First-principles data

PBEsol gives the band of the bend of CH bonded to two C and Hf (the 3rd highest in wavenumber of 4 such; 6 modes per cell) at the reacting site after the step O-H* + Hf(MeCp)2Me(OMe) → O-Hf(MeCp)2Me* + MeOH on α-cristobalite SiO2(101) with 4.9 single silanols per nm² (1.6 nm² cell) (remark: not checked against measurements; the product may have lower forms) an IR intensity per cell with the field normal to the surface of 25 km/mol.